{"formula": "orthorhombic AuBr₅CuIRb₂", "sg": "Fmm2, No. 42", "xc": "TPSS", "remark": "doubtful: it includes the strain energy of another functional's geometry", "Rb₂CuAuI₆–Rb₂CuAuBr₆ mixing energy (I4/mmm endmembers as reference) [meV/atom]": -3.580}
{"formula": "orthorhombic AuBr₄CuI₂Rb₂", "sg": "Fmmm, No. 69", "xc": "PET-OMat-S (machine-learned potential)", "remark": "doubtful: the cell and its end members may not have kept one structure", "Rb₂CuAuI₆–Rb₂CuAuBr₆ mixing energy (I4/mmm endmembers as reference) [meV/atom]": -3.728}